## TiSnPtS6 (space group Cm, no. 8), neutral platinum self-interstitial, 27-atom cell, from the pure elements
HSE06 hybrid DFT results
remark: doubtful: it includes the strain energy of another functional's geometry
energy of formation: 1.35 eV

## La4Zn3Bi8 (space group Fmm2, no. 42), neutral oxygen interstitial, 30-atom cell, from the pure elements
DFT-LDA results
remark: doubtful: it includes the strain energy of another functional's geometry
energy of formation: -2.78 eV

## Ca6NiAs2 (space group P-62m, no. 189), neutral arsenic vacancy, 27-atom cell, from the pure elements
MACE-MPA-0 (machine-learned potential) results
energy of formation: 3.46 eV

## Sc4SnC2Se (space group P-6m2, no. 187), neutral antisite selenium on the tin sublattice, 32-atom cell, from the pure elements
PET-OMat-S (machine-learned potential) results
energy of formation: -0.65 eV

## Rb2KPdF6 (space group I4/m, no. 87), neutral antisite potassium on the rubidium sublattice, 30-atom cell, from the pure elements
SevenNet-l3i5 (machine-learned potential) results
energy of formation: 0.02 eV

## KGa3 (space group F222, no. 22), neutral gallium vacancy (4-fold site), 24-atom cell, K-rich
TPSS results
remark: doubtful: it includes the strain energy of another functional's geometry
energy of formation: 0.89 eV

## Pt3Pd3Ge2Si (space group P3), neutral Ge vacancy (3-fold site), 27-atom cell, from the pure elements
r2SCAN meta-GGA results
remark: doubtful: it includes the strain energy of another functional's geometry
energy of formation: 2.39 eV

## In2Se5 (space group I4/m, no. 87), neutral selenium vacancy (4-fold site), 28-atom cell, In-rich
DFT (PBEsol) results
remark: doubtful
energy of formation: 1.38 eV

## YAgSeTe (space group Cmm2, no. 35), neutral yttrium self-interstitial, 32-atom cell, from the pure elements
DFT (PBEsol) results
energy of formation: -0.36 eV

## ordered MoS0.5Se1.5 (space group Pmm2, no. 25), neutral sulfur vacancy, 48-atom cell, from the pure elements
HSE06 hybrid DFT results
remark: doubtful: it includes the strain energy of another functional's geometry
energy of formation: 3.18 eV

## Ba9SrCa2 (space group P4/mmm, no. 123), neutral barium vacancy (next to 4 Ba and 4 Ca), 24-atom cell, from the pure elements
MACE-MPA-0 (machine-learned potential) results
energy of formation: 0.96 eV

## ScZnGa5 (space group P4/mmm, no. 123), neutral boron interstitial, 28-atom cell, from the pure elements
PET-OMat-S (machine-learned potential) results
energy of formation: 1.51 eV

## Ru3IrCu2Al6 (space group P4/mmm), neutral Ir vacancy, 48-atom cell, from the pure elements
SG4 results
remark: doubtful: it includes the strain energy of another functional's geometry
energy of formation: 1.61 eV

## B2AsP (space group P-4m2, no. 115), neutral arsenic vacancy, 32-atom cell, from the pure elements
DFT (PBEsol) results
energy of formation: 5.29 eV

## Mg3Y3IrCuZn (space group P3), neutral C interstitial, 27-atom cell, from the pure elements
BEEF-vdW results
remark: doubtful: it includes the strain energy of another functional's geometry
energy of formation: 0.80 eV

## Zn4SSe2Te (space group Amm2, no. 38), neutral zinc vacancy (next to 2 Se and 2 Te), 32-atom cell, from the pure elements
DFT (PBEsol) results
energy of formation: 2.11 eV

## Ta3Nb2Au (space group P4/mmm, no. 123), neutral helium interstitial, 24-atom cell, from the pure elements
mBEEF results
remark: doubtful: it includes the strain energy of another functional's geometry
energy of formation: 3.25 eV

## SiSn (space group Pmm2), neutral Si vacancy (site 6 of 6), 24-atom cell, Si-rich
optB86b-vdW results
remark: doubtful: it includes the strain energy of another functional's geometry
energy of formation: 2.63 eV

## ordered Mg0.4Zn0.6S (space group I-4m2, no. 119), neutral oxygen interstitial, 50-atom cell, from the pure elements
DFT-LDA results
remark: doubtful: it includes the strain energy of another functional's geometry
energy of formation: -1.04 eV

## Sc3Sb2Te (space group P63/mmc), neutral Te-on-Sc antisite (next to 6 Sb), 48-atom cell, from the pure elements
MACE-MPA-0 (machine-learned potential) results
energy of formation: 3.97 eV

## Ni6AuCu2Sn3 (space group I4/mmm), neutral Sn-on-Cu antisite, 24-atom cell, from the pure elements
SevenNet-0 (machine-learned potential) results
remark: doubtful: it relaxed to a cell whose proportions differ from the given one's by over 8%
energy of formation: 0.76 eV

## NbMo11Al4 (space group I-42m, no. 121), neutral antisite niobium on the molybdenum sublattice (site 1 of 3), 32-atom cell, from the pure elements
MACE-MPA-0 (machine-learned potential) results
energy of formation: -0.01 eV

## ordered Rb0.2Na0.8I (space group C2/m, no. 12), neutral iodine vacancy (next to 4 Na and 2 Rb), 30-atom cell, from the pure elements
MACE-MPA-0 (machine-learned potential) results
energy of formation: 2.54 eV

## Hf5Cu3 (space group P4/mmm, no. 123), neutral antisite copper on the hafnium sublattice (8-fold site), 32-atom cell, Hf-rich
BLYP results
remark: doubtful: it includes the strain energy of another functional's geometry
energy of formation: 0.62 eV

## ordered Mg0.4Cd0.6S (space group Imm2, no. 44), neutral cadmium vacancy (site 1 of 2), 30-atom cell, from the pure elements
DFT (PBEsol) results
remark: doubtful
energy of formation: 4.30 eV

## HgZn7S4Te4 (space group P3m1, no. 156), neutral copper interstitial, 48-atom cell, from the pure elements
MACE-MPA-0 (machine-learned potential) results
energy of formation: 0.99 eV

## HfZr2SnSe8 (space group P-3m1), neutral Sn-on-Hf antisite, 48-atom cell, from the pure elements
SG4 results
remark: doubtful: it includes the strain energy of another functional's geometry
energy of formation: 3.17 eV

## Sc4AuGa3 (space group P4/mmm, no. 123), neutral antisite scandium on the gallium sublattice (site 1 of 2), 32-atom cell, from the pure elements
r2SCAN+rVV10 results
remark: doubtful
energy of formation: 1.19 eV

## CaMg2Al2N4 (space group Cm, no. 8), neutral magnesium vacancy (3-fold site), 27-atom cell, from the pure elements
DFT-LDA results
remark: doubtful: it includes the strain energy of another functional's geometry
energy of formation: 5.76 eV

## Ta2W3S5Se5 (space group Cm, no. 8), neutral antisite sulfur on the selenium sublattice (site 1 of 5), 30-atom cell, from the pure elements
optB88-vdW results
remark: doubtful: it includes the strain energy of another functional's geometry
energy of formation: -0.79 eV

## YPd4P2 (space group P42/mnm, no. 136), neutral palladium vacancy, 28-atom cell, from the pure elements
DFT (PBEsol) results
energy of formation: 1.23 eV

## Ga2AlP3 (space group Cm), neutral P vacancy (site 4 of 6), 36-atom cell, from the pure elements
DFT-LDA results
remark: doubtful: it includes the strain energy of another functional's geometry
energy of formation: 3.91 eV